DFT results

Calculations on [Ni(OH)(H2O)5]⁺ in aqueous solution (octahedral coordination, spin triplet) with ωB97M-V/SMD//B3LYP-D4 with no outer waters yield a Wiberg index W_Ni–OH of 0.29, a lowest Ni–O(H2O) WBI of 0.14 and a greatest Ni–Ow Wiberg index among the water ligands of 0.15.